First-principles data

Within vdW-DF2, IrIn2BiO8 (Cmmm) (-0.8% biaxial strain in the (001) plane) is found to have an average DOS within approximately ±0.4 eV of the Fermi level of 0.260 states/eV per atom, a spin polarization near the Fermi level of 16.78 % and a max. atomic spin moment ms of 0.808 μ_B.